First-principles data

formula & space group & functional & calculated VBM–CBM gap [eV] & experiment \\
\hline
SnGeI4 & P2/m & DD-r2SCANH with spin-orbit coupling & 2.62 & - \\
trigonal Li$_2$CuN & P$\bar{3}$m1 & r²SCAN & 0.00 & - \\
double perovskite LiSr$_2$OsO$_6$ & - & HSE06 & 0.29 & - \\
GeS2 & I-43m & HSE06 & 3.73 & GeS2 (amorphous): optical gap = 3.2 eV (298 K, approximate) \\
triclinic BiSbO$_4$(OH)$_2$ & P1 & HSE06 & 2.52 & - \\
tetragonal MgAl$_6$As$_4$Se$_4$ & I$\bar{4}$2m & G0W0 with spin-orbit coupling & 3.00 & - \\
rhombohedral Ti$_2$Ta$_5$W$_2$Hg$_2$B$_{16}$ & R$\bar{3}$m & r²SCAN & 0.00 & - \\
tetragonal SrMg$_4$Ge$_3$ & P4/mmm & r²SCAN & 0.00 & - \\
tetragonal Ag$_6$GaGe$_9$As$_{12}$ & I$\bar{4}$ & r²SCAN & 0.00 & - \\
triclinic Zn$_{11}$InTe$_8$Se$_4$ & P1 & HSE06 & 0.75 & - \\
orthorhombic Y$_7$In$_3$N$_2$ & Cmmm & r²SCAN & 0.00 & - \\
LiMgSiS & R-3m & r²SCAN & 0.52 & - \\
Ga(OH)2F & Cc & HSE06 & 5.76 & - \\
monoclinic AlOsNCl$_6$ & Pc & r2SCAN+rVV10 & 2.18 & - \\
orthorhombic Sc$_5$HfSe$_8$ & Immm & r²SCAN & 0.00 & - \\
OsW11O36 & P4mm & HSE06 & 0.42 & - \\
layered perovskite Rb$_2$La$_2$Ti$_3$O$_{10}$ & - & r2SCAN+U+rVV10 & 2.61 & - \\
α-GeSe & Pnma & HSE06 & 0.37 & band gap = 1.16 eV (orthorhombic) \\
trigonal Ba$_3$HgNb$_2$O$_9$ & P$\bar{3}$m1 & HSE06 & 4.14 & - \\
CsLuSc2Zr2N6 & P-3m1 & GGA-PBEsol & 0.51 & - \\
(SF6)(F2) & C2/c & DD-r2SCANH & 12.14 & - \\
monoclinic Zr$_{22}$TaNbO$_{24}$N$_{16}$ & Pm & r2SCANh & 1.24 & - \\
cubic TiAuIn & F$\bar{4}$3m & HSE06 & 0.71 & - \\
ScCoC2 & P4/nmm & r²SCAN & 0.00 & - \\